Computed values

RPBE predicts that Cl substituting for Si at the B20 CoSi(001)/N-terminated TiN(111) coincidence interface (one solute atom per 1.15 nm², matched at 6:15 surface cells, rotated by 0°, TiN strained by 1.5% and -2.4%) (remark: not checked against measurements; an idealized interface, with no sites tried inside the TiN; the host has moments that may be an artifact; the interface was relaxed in a higher electronic state) has a lowest segregation energy, referenced to a substitutional site in bulk CoSi (negative values favour segregation) of -1.84 eV.
r²SCAN predicts that S substituting for Co at the B20 CoSi(001)/O-terminated α-quartz SiO2(0001) coincidence interface (substituting for Co 1.2 Å from the interface plane, one solute atom per 1.54 nm², matched at 8:7 surface cells, rotated by 0°, SiO2 strained by 2.9% and 1.8%) (remark: not checked against measurements; an idealized interface, with no sites tried inside the SiO2; the partner has distorted; the host has moments that may be an artifact; the interface was relaxed in a higher electronic state; the solute relaxes over 1 Å off that site) has a segregation energy relative to a substitutional site in bulk CoSi (negative = favorable segregation) of -5.45 eV.